First-principles data

## BiSbSTe2, free-standing 2D crystal
r2SCAN+D3(BJ) results
cell parameter a: 4.188 Å
avg. NN distance r_NN: 2.925 Å
out-of-plane distance between the outermost atoms: 7.218 Å

## Heusler Co2FeGe in Fm-3m
r2SCAN results
remark: doubtful
DOS near E_F (about ±0.4 eV): 0.226 states/eV per atom
near-E_F spin polarization: 38.12 %

## ScInGa2O6 in R3, superlattice period 1 + 1
SevenNet-l3i5 (machine-learned potential) results
B_0: 160 GPa

## LiNbNCl in P-6m2
AM05 results
remark: doubtful
DOS near E_F (about ±0.4 eV): 0.433 states/eV per atom

## ordered In0.5Al0.5P0.5Sb0.5 in Pmm2
PET-MAD-S 1.6 (machine-learned potential) results
average volume per atom: 27.2 Å^3/atom

## ordered PtSe0.5Te0.5, free-standing 2D crystal
PBE+D3(BJ) results
cell parameter a: 3.829 Å
avg. NN distance r_NN: 2.526 Å
out-of-plane distance between the outermost atoms: 4.002 Å

## Ni3SeS in P3, superlattice period 3 + 3
PBEsol results
DOS near E_F (about ±0.4 eV): 0.474 states/eV per atom

## BiAsSe2Te, free-standing 2D crystal, parallel bilayer, Te-on-Se stacking
LDA results
interlayer binding energy E_b of the two sheets: 0.125 J m-2

## CoTe2, sheet, two layers, parallel, Te over Co
rev-vdW-DF2 results
cell parameter a: 3.651 Å
avg. NN distance r_NN: 2.538 Å
out-of-plane distance between the outermost atoms: 8.816 Å
centre-to-centre interlayer spacing: 5.965 Å

## 2H-AuAlO2 in P63/mmc
TPSS results
remark: doubtful: it includes the strain energy of another functional's geometry
formation enthalpy: -1.94 eV per atom

## WS2, free-standing 2D crystal, two monolayers in the same orientation, sulfur above sulfur
PBE+D3(BJ) results
ionization potential: 5.50 eV

## Fe2CoPt in Pmmm
PBEsol results
formation enthalpy: -0.06 eV per atom

## HfMoC2 in P-3m1
PET-OMAD-S (machine-learned potential) results
formation enthalpy: -0.17 eV per atom

## InTe, free-standing 2D crystal
r2SCAN results
calculated E_g (direct): 2.031 eV

## NaInSe2 in I-42d
LDA results
hole effective mass m_h* harmonically averaged over directions: 0.457 mₑ

## zinc-blende AlP in F-43m
PBEsol results
cell parameter a: 5.471 Å
density: 2.350 g/cm³
avg. NN distance r_NN: 2.369 Å
avg. distance from Al to its 4 NNs: 2.369 Å
observed: a = 5.42 Å (zinc blende), density 2.42 g/cm³